Calculated properties

PBEsol gives TaFeBa2O6 (#123) (remark: not the ground state) a volume per atom of 13.1 Å³/atom.
MACE-MPA-0 (machine-learned potential) gives FeO (Fm-3m) (+2.4% biaxial strain in the (111) plane) an energy relative to the unstrained structure of 10.90 meV atom⁻¹ and an average in-plane stress (σxx + σyy)/2 (tensile > 0) of 6.866 GPa.
rigid-ion Morse (force field) predicts that TiSiO4 (#65) has an incompressibility of 268 GPa.
PBE+U predicts that V2MnAg6F18 (#2) has a largest on-site spin moment of 3.060 μ_B.